DFT results

Calculations on a P_i center in TiSi2 (Cmcm, No. 63) (P_Si plus the kicked-out Si atom, p_PH3 = p_H2 = 1 bar, competing compounds not considered) with r²SCAN+rVV10 on rescaled r²SCAN geometries (remark: not checked against measurements; the lowest interstitial has a host atom off its site, which may take a high barrier to reach; in the undisturbed crystal it would dissolve less, bind to vacancies more strongly and perhaps move faster) yield a common logarithm of the equilibrium P-to-host atom ratio in solid solution at 100 °C of -56.7, a common logarithm of the equilibrium P-to-host atom ratio in solid solution at 400 °C of -31.0 and a common logarithm of the equilibrium P-to-host atom ratio in solid solution at 800 °C of -18.9.